Simulation summary

Crystal & Space group & Method & Remark & ΔH$_f$ [eV atom⁻¹] \\
\hline
B2 LaIn & - & r2SCAN & - & -0.7 \\
Sc$_5$Sb$_4$Se & I4/m, No. 87 & WC & - & -1.2 \\
TaCu5 & P-62m & RPA@r2SCAN & - & 0.1 \\
CoMn$_2$Si & I4/mmm, No. 139 & SevenNet-l3i5 (machine-learned potential) & - & -0.4 \\
Co$_2$La$_2$Si & R$\bar{3}$m, No. 166 & LDA & - & -0.4 \\
Sr$_2$Sb$_2$O$_7$ & Cmcm, No. 63 & r2SCAN & - & -2.3 \\
InHF$_2$ & P6$_3$/mmc, No. 194 & SevenNet-0 (machine-learned potential) & - & -1.6 \\
GaAuSc & P$\bar{6}$m2, No. 187 & OFR2 & - & -0.8 \\
Sc3Zn2In & P4/mmm & PBEsol & - & -0.4 \\
Ba$_5$Sb$_2$OSe & P4/mmm, No. 123 & MS-B86bl & - & -1.6 \\
GaRu$_2$Sc$_3$ & P4/mmm, No. 123 & r2SCAN+D3(BJ)-ATM & - & -0.7 \\
Zn$_6$S$_5$Se & P31m, No. 157 & HSE06 & doubtful: it includes the strain energy of another functional's geometry & -0.9 \\
Al$_3$Au$_3$Zr$_2$Sc & Amm2, No. 38 & r2SCAN & - & -0.8 \\
Cd$_2$Ag$_3$PO$_6$ & C2/m, No. 12 & PBEsol & - & -1.0 \\
Zr3V3Ir2 & Pmm2 & PET-MAD-S 1.6 (machine-learned potential) & - & -0.4 \\
TiCuBaH$_6$ & F$\bar{4}$3m, No. 216 & PBEsol & - & 0.0 \\
Cu$_4$AgPt$_2$Ru & R$\bar{3}$m, No. 166 & SevenNet-0 (machine-learned potential) & - & 0.1 \\
Ag$_3$PdLa$_4$ & Pmm2, No. 25 & vdW-DF2 & doubtful: it includes the strain energy of another functional's geometry & -0.4 \\
Ca4Cu8SnGeAs6 & I-42m & PBEsol & - & -0.5 \\
CrZr$_6$Sb$_2$ & P$\bar{6}$2m, No. 189 & LDA & doubtful: it includes the strain energy of another functional's geometry & -0.4 \\
GaCo$_3$C & Pm$\bar{3}$m, No. 221 & HSE06 & - & 0.3 \\
La2V2C3 & C2/m & RPA@r2SCAN & - & -0.3 \\
RuGe$_3$O$_8$ & Immm, No. 71 & MS2 & doubtful: it includes the strain energy of another functional's geometry & -1.6 \\
In$_2$SrAs$_2$ & R$\bar{3}$m, No. 166 & LDA & - & -0.7 \\
Cu$_3$Ni$_2$ & Immm, No. 71 & SevenNet-l3i5 (machine-learned potential) & - & 0.0 \\
ZnRbK$_3$P$_2$ & R3m, No. 160 & r2SCAN & - & -0.5 \\
AlBNSb & P3m1, No. 156 & HSE06 & doubtful: it includes the strain energy of another functional's geometry & 0.2 \\
Cs2SrS2O8 & R-3m & r2SCAN & - & -2.2 \\
SnAu$_2$Mn & Fm$\bar{3}$m, No. 225 & AM05 & doubtful: it includes the strain energy of another functional's geometry & 0.0 \\
GaMn$_5$ & Cmmm, No. 65 & optB86b-vdW & doubtful: it includes the strain energy of another functional's geometry & -0.1 \\
Bi$_8$Ga$_3$In$_5$ & C2/m, No. 12 & r2SCAN+SOC & doubtful: it includes the strain energy of another functional's geometry & 0.0 \\
Ti8C2N3 & C2/m & PBEsol & - & -1.3 \\